Simulation summary

bare HfO<sub>2</sub>(-111) in the monoclinic phase, reaction SiMe3(NMe2) → SiMe3* + NMe2* (dissociative adsorption), lateral cell area of 1.31 nm² by RPBE//r2SCAN+rVV10 (remark: not checked against measurements) -> adsorption energy before reaction (negative if bound) 0.31 eV, reaction energy (from the separated reactants to the product) 0.54 eV, reaction energy (from the separated reactants to the product, at the best site found) 0.27 eV